Computed values

Mg$_3$NiNb$_2$O$_9$ (space group P321, trigonal) was studied in DFT (r2SCAN), where its bulk modulus equals 168 GPa. Within DFT-PBEsol, Ba5Zr4O12 (space group I4/mmm) is found to have a bulk modulus of 122 GPa.